Calculated properties

PdAu2In3 (R3m) by PET-OMat-S (machine-learned potential) -> formation energy -0.22 eV/atom
orthorhombic AgNO2 (silver nitrite) (Imm2) by PBE+D3(BJ) -> formation energy -0.13 eV/atom [measured: formation enthalpy = -44.4 kJ/mol (298.15 K)]
tetragonal Zr2GeSiO8 (I-4) by r2SCAN (remark: doubtful: it includes the strain energy of another functional's geometry) -> formation energy -3.11 eV/atom
TiC (P63/mmc) by PBEsol -> formation energy -0.62 eV/atom [measured: TiC (NaCl type, Fm-3m): formation enthalpy = -184.1 kJ/mol (298 K)]
tetragonal MoWO6 (P4mm) by r2SCAN -> formation energy -2.19 eV/atom
hexagonal Nb3Ti2Ge3 (P63/mcm) by PBEsol -> formation energy -0.62 eV/atom
orthorhombic Pb3Zr2TiO9 (Amm2) by SevenNet-0 (machine-learned potential) -> formation energy -2.41 eV/atom
tetragonal Mn7PtPd6 (P4/mmm) by PW91 (remark: doubtful: it includes the strain energy of another functional's geometry) -> formation energy -0.29 eV/atom
trigonal TaWS4 (P-3m1) by LDA (remark: doubtful: it includes the strain energy of another functional's geometry) -> formation energy -1.28 eV/atom
tetragonal BaZn4Si3 (P4/mmm) by SevenNet-l3i5 (machine-learned potential) -> formation energy -0.18 eV/atom
orthorhombic WVO4 (Cmmm) by PBE -> formation energy -2.14 eV/atom
In4P3As (Amm2) by WC (remark: doubtful: it includes the strain energy of another functional's geometry) -> formation energy -0.19 eV/atom
trigonal TiTaSeTe3 (P3m1) by vdW-DF2 -> formation energy -0.48 eV/atom
LiAgP2Te6 (C2) by SCAN (remark: doubtful: it includes the strain energy of another functional's geometry) -> formation energy -0.06 eV/atom
trigonal TaWTi (P3m1) by PBE -> formation energy 0.30 eV/atom
hexagonal WMo2ReSe8 (P-6m2) by PBE+D3(BJ) -> formation energy -0.50 eV/atom
orthorhombic Ti2N2O (Cmc21) by PW91 (remark: doubtful: it includes the strain energy of another functional's geometry) -> formation energy -1.90 eV/atom
rhombohedral GeSb2Se4 (R-3m) by PET-OMAD-S (machine-learned potential) (remark: doubtful: it includes the strain energy of another functional's geometry) -> formation energy -0.04 eV/atom
tetragonal InSbSe2 (I4/mcm) by PET-OMAD-S (machine-learned potential) -> formation energy -0.10 eV/atom
Hf3SiO8 (Pmmm) by r2SCAN (remark: doubtful: it includes the strain energy of another functional's geometry) -> formation energy -3.23 eV/atom
tetragonal HfMoN2F2 (P-4m2) by rVV10 -> formation energy -1.70 eV/atom
trigonal ScGe2SbS5 (P3m1) by rev-vdW-DF2 -> formation energy -0.81 eV/atom
trigonal RhNi2Fe3 (P3m1) by PET-OMat-S (machine-learned potential) -> formation energy 0.01 eV/atom
tetragonal Pb2SnTi3O9 (P4/mmm) by PBEsol -> formation energy -2.36 eV/atom